Crystal  Symmetry  Method  ρλ product along the least favorable axis [×10⁻¹⁶ Ω m²]  Spin polarisation of the current [%]
ScTi2Pd3  Cmmm  DFT-r2SCAN  13.5  -4